Computed values

ferroelectric Pca2_1 Hf$_{0.5}$Zr$_{0.5}$O$_2$(001) film sandwiched between Hf-terminated HfN(111) electrodes under short-circuit conditions, 8 cation planes thick, ordered alloy, rock-salt HfN strained to fit the film, abrupt single-domain model, polarization counted from cubic fluorite, at the interface that the polarization points toward by r2SCAN+rVV10 (remark: not checked against measurements; the electrode is strained by up to 5.3%; the film became distorted at an interface; the film reconstructed here) => distance from the film's outermost cations to the electrode's first plane 2.77 Å, buckling of the electrode's first plane 0.25 Å, Bader charge of the nearer half of the electrode 5.38 e/nm², mean Bader charge of the film's outermost O -1.39 e, greatest height of the film's O beyond its outermost cations 1.50 Å
tetragonal PbTiO$_3$(001) thin film (space group P4mm) with platinum (001) top and bottom electrodes shorted together, 9 cation planes thick, ending in TiO2, fcc Pt strained to fit the film, abrupt single-domain model, at the interface that the polarization points away from by r2SCAN+rVV10 (remark: not checked against measurements) => distance from the film's outermost cations to the electrode's first plane 2.30 Å, buckling of the electrode's first plane 0.00 Å, Bader charge of the nearer half of the electrode 1.25 e/nm², mean Bader charge of the film's outermost O -1.10 e, greatest height of the film's O beyond its outermost cations 0.22 Å
orthorhombic (Pca2_1) Hf$_{0.5}$Zr$_{0.5}$O$_2$(001) ferroelectric capacitor with W(110) electrodes at zero bias, 8 cation planes thick, ordered alloy, bcc W strained to fit the film, abrupt single-domain model, polarization counted from cubic fluorite, with 1/2 O removed and 1/2 F added for each outermost cation at its top interface, polarized toward the top interface, at the interface that the polarization points away from by r2SCAN+rVV10 (remark: not checked against measurements) => distance from the film's outermost cations to the electrode's first plane 2.80 Å, buckling of the electrode's first plane 0.22 Å, Bader charge of the nearer half of the electrode 3.23 e/nm², mean Bader charge of the film's outermost O -1.26 e, greatest height of the film's O beyond its outermost cations 1.49 Å
tetragonal PbZr$_{0.5}$Ti$_{0.5}$O$_3$(001) thin film (space group P4mm) with copper (001) top and bottom electrodes shorted together, 17 cation planes thick, ending in (Zr,Ti)O2, ordered alloy, fcc Cu strained to fit the film, abrupt single-domain model, at the interface that the polarization points away from by r2SCAN+rVV10 (remark: not checked against measurements) => distance from the film's outermost cations to the electrode's first plane 2.36 Å, buckling of the electrode's first plane 0.53 Å, Bader charge of the nearer half of the electrode 2.61 e/nm², mean Bader charge of the film's outermost O -1.25 e, greatest height of the film's O beyond its outermost cations 0.35 Å
short-circuited Ir(111)/wurtzite GaN(0001)/Ir(111) capacitor, 8 cation planes thick, fcc Ir strained to fit the film, abrupt single-domain model, at the interface that the polarization points toward by r2SCAN+rVV10 (remark: not checked against measurements; the film reconstructed here) => distance from the film's outermost cations to the electrode's first plane 2.38 Å, buckling of the electrode's first plane 0.06 Å, Bader charge of the nearer half of the electrode -2.84 e/nm², mean Bader charge of the film's outermost N -1.55 e, greatest height of the film's N beyond its outermost cations -0.70 Å
orthorhombic (Pca2_1) HfO$_2$(001) ferroelectric capacitor with W(110) electrodes at zero bias, 8 cation planes thick, bcc W strained to fit the film, abrupt single-domain model, polarization counted from cubic fluorite, at the interface that the polarization points toward by r2SCAN+rVV10 (remark: not checked against measurements) => distance from the film's outermost cations to the electrode's first plane 2.55 Å, buckling of the electrode's first plane 0.37 Å, Bader charge of the nearer half of the electrode -0.16 e/nm², mean Bader charge of the film's outermost O -1.26 e, greatest height of the film's O beyond its outermost cations 0.86 Å
a shorted capacitor of tetragonal (P4mm) BaTiO3 (001) between Pt(001) electrodes, 17 cation planes thick, ending in BaO, fcc Pt strained to fit the film, abrupt single-domain model, at the interface that the polarization points away from by r2SCAN+rVV10 (remark: not checked against measurements) => distance from the film's outermost cations to the electrode's first plane 2.67 Å, buckling of the electrode's first plane 0.45 Å, Bader charge of the nearer half of the electrode 0.00 e/nm², mean Bader charge of the film's outermost O -1.18 e, greatest height of the film's O beyond its outermost cations 0.35 Å
orthorhombic (Pca2_1) Hf$_{0.5}$Zr$_{0.5}$O$_2$(001) ferroelectric capacitor with Mo(110) electrodes at zero bias, 8 cation planes thick, ordered alloy, bcc Mo strained to fit the film, abrupt single-domain model, polarization counted from cubic fluorite, with 1 O added for each outermost cation at its top interface, polarized away from the top interface, at the interface that the polarization points away from by r2SCAN+rVV10 (remark: not checked against measurements) => distance from the film's outermost cations to the electrode's first plane 3.10 Å, buckling of the electrode's first plane 0.36 Å, Bader charge of the nearer half of the electrode 9.52 e/nm², mean Bader charge of the film's outermost O -1.16 e, greatest height of the film's O beyond its outermost cations 1.90 Å